Simulation summary

compound; system; method; remark; hafnium 4f7/2 ionisation energy referred to the adsorbate-free surface's vacuum level after calibration against a single measured line [eV]
bare monoclinic HfO2(-111); "surface Hf atom (bonded to 6 O, and to O of the adsorbate; 1.0 Å below the adsorbate-free surface's top heavy atom; one of 2 alike) beside intact adsorbed acetylacetone (enol), coverage 0.76 per nm²"; PBEsol ΔSCF on r2SCAN+rVV10 geometries; "its lab check passed, but had no case like this; its calibration, in a metal, may not carry over; at best metastable, as a reacted form is lower; less sure for a transition metal in a compound"; 21.28
amorphous SiO2 with 4.1 OH groups/nm²; "Hf atom (in ClHf; bonded to Cl, and to 3 O of the surface) of the adsorbed product of the step O-H* + (O)2HfCl2* → (O)3HfCl* + HCl (earlier: HfCl4 binds at O-H and loses Cl as HCl, then the grafted group loses Cl as HCl to another O-H), adsorbate coverage of 0.69 per nm²"; PBEsol ΔSCF on r2SCAN+rVV10 geometries; "its lab check passed, but had no case like this; one small patch, and a learned potential made the glass; the surface is metastable, as it has a lower form; its calibration, in a metal, may not carry over; the product may have lower forms; less sure for a transition metal in a compound"; 22.86